Simulation summary

Calculations on Zr at the Ti position (next to 4 Co, 6 Ti and 4 W) in Ti4WCo3 (P4/mmm, no. 123) (1 out of 16) with r2SCAN+SOC yield an electronic DOS in a window of about ±0.4 eV centered on the Fermi energy of 0.970 states/eV per atom.
With DFT-LDA, we obtain for Ag substituting for Si in chalcopyrite CdSiAs2 (I-42d) (1 in 8) (remark: doubtful: it includes the strain energy of another functional's geometry) a substitution energy E_sub of 2.14 eV.
With r2SCAN+SOC, we obtain for a neutral Se vacancy in Y4SiSeS2 (P2/m) (32-atom cell, from the pure elements) (remark: doubtful: it includes the strain energy of another functional's geometry) a defect formation energy of 4.55 eV.
With GGA-PBEsol, we obtain for a neutral Ni antisite on the Cu site (site 2 of 2) in Sc4NiCu3 (P4/mmm, no. 123) (32-atom host supercell) an electronic DOS in a window of about ±0.4 eV centered on the Fermi energy of 0.775 states/eV per atom.
With rVV10, we obtain for TiMo3Se2Te6 (P3m1) an electronic DOS in a window of about ±0.4 eV centered on the Fermi energy of 0.327 states/eV per atom.
Calculations on Au substituting for Ni in HfPtNi4 (F-43m) (1 in 16) with r²SCAN yield an electronic DOS in a window of about ±0.4 eV centered on the Fermi energy of 0.990 states/eV per atom.
With GGA-PBEsol, we obtain for a (100) slab of Ta2Al3 (Fdd2, no. 43) (d_slab = 4.6 Å) a workfunction of 4.59 eV.
Calculations on a nanosheet of MoTe2 (P-6m2, no. 187) (layer count 1) with r2SCAN+rVV10 yield a mean nearest-neighbour distance of 2.719 angstrom, a thickness d from the bottommost to the topmost atom of 3.588 angstrom and an a of 3.539 angstrom.